Tersoff (force field) run on Ge3Si11 [R3m], +0.5% uniaxial strain along [0001] finished: E_strained − E_unstrained = 0.261 meV per atom, axial stress under uniaxial loading (tensile positive) = 0.815 GPa